formula & space group & system & theory & density of states within about 0.4 eV of the Fermi level [states/eV per atom] \\
\hline
Al6Cu2Ru & P-3m1 & Li replacing Cu, 1 in 8 & HSE06 & 0.309 \\